formula; symmetry; case; theory; remark; surface formation energy [J m⁻²]
CdHgSSe (11-20); P3m1; t_film = 6.4 Å; PET-OMat-S (machine-learned potential); -; 0.2
TiNb2Mo3 (110); P4/mmm; t_film = 6.7 Å; HSE03; doubtful: it includes the strain energy of another functional's geometry; 2.7
Mg2Ir3Zn3 (010); Amm2; t_film = 5.9 Å; HSE06; doubtful: it includes the strain energy of another functional's geometry; 1.6
Hf6CuZn5 (001); Immm; t_film = 6.9 Å; rev-vdW-DF2; doubtful: it includes the strain energy of another functional's geometry; 2.0
SnGeTe2; Fdd2; (100) surface, 10.8 Å film; MACE-MPA-0 (machine-learned potential); -; 0.3
LaIr (10-10); P6_3/mmc; t_film = 11.5 Å; TM; doubtful: it includes the strain energy of another functional's geometry; 1.1
SrCoSi (100); P4/nmm; t_film = 5.8 Å; SevenNet-0 (machine-learned potential); -; 0.7
Mn2AsSb (11-20); P-6m2; t_film = 3.7 Å; HSE06; doubtful: it includes the strain energy of another functional's geometry; 0.5
Pb5S4Te; Immm; (010) surface, 12.1 Å film; PBEsol; -; 0.2
NbWSi2C4; P3m1; (11-20) surface, 4.7 Å film; vdW-DF2; doubtful: it includes the strain energy of another functional's geometry; 1.7
TaW6; R-3; (10-10) surface, 10.3 Å film; PBEsol; -; 3.7
Zr4TaC4 (100); I4/m; t_film = 3.6 Å; PBEsol; -; 2.7
CaZnAl (100); Imm2; t_film = 4.5 Å; SevenNet-l3i5 (machine-learned potential); -; 0.7
TiNbSi4 (001); C2/m; t_film = 7.2 Å; MACE-MPA-0 (machine-learned potential); -; 1.9
CsCrSe2; R-3m; (11-20) surface, 7.7 Å film; PBEsol; -; 0.4
V8Mo (100); I4/mmm; t_film = 4.5 Å; LDA; doubtful: it includes the strain energy of another functional's geometry; 2.9
LaCu2P2 (10-11); P-3m1; t_film = 12.1 Å; LDA; doubtful: it includes the strain energy of another functional's geometry; 0.8
Ag5SnSe6 (010); C2/m; t_film = 5.8 Å; PBEsol; -; 0.5
ZnBi2O4 (010); C2/m; t_film = 5.1 Å; SevenNet-l3i5 (machine-learned potential); -; 0.6
Hg3ZnSe2Te2 (11-20); R3m; t_film = 6.6 Å; HISS; doubtful: it includes the strain energy of another functional's geometry; 0.2
BeZn4S5; I-4m2; (100) surface, 5.6 Å film; HSE06; doubtful: it includes the strain energy of another functional's geometry; 0.5
RuPdGa2 (110); P4/mmm; t_film = 4.3 Å; HSE06; doubtful: it includes the strain energy of another functional's geometry; 1.7
AgCuHgSiS4 (100); I-4; t_film = 13.8 Å; LDA; doubtful: it includes the strain energy of another functional's geometry; 0.8
ScRh3 (111); Pm-3m; t_film = 6.7 Å; HSE06; doubtful: it includes the strain energy of another functional's geometry; 2.0
Pt2Ni (001); I4/mmm; t_film = 11.0 Å; rVV10; -; 1.9
Ra2YMoO6 (110); Fm-3m; t_film = 11.9 Å; r2SCAN+rVV10; doubtful: it includes the strain energy of another functional's geometry; 1.5
HfPtPd2 (100); I4/mmm; t_film = 5.9 Å; r2SCAN; -; 2.1
Ta3Ru4Al; P4/mmm; (110) surface, 4.3 Å film; r2SCAN+SOC; doubtful: it includes the strain energy of another functional's geometry; 2.4
BaAl2Ge2 (100); I4/mmm; t_film = 4.3 Å; PBEsol; -; 0.9
Ba4SrAu; P21/m; (010) surface, 12.5 Å film; r2SCAN+D3(BJ)-ATM; -; 0.4
UCuGe (11-20); P-6m2; t_film = 6.1 Å; HSE06; doubtful: it includes the strain energy of another functional's geometry; 1.6
Co2Ni2Cu; P-3m1; (10-10) surface, 8.5 Å film; optPBE-vdW; doubtful: it includes the strain energy of another functional's geometry; 2.4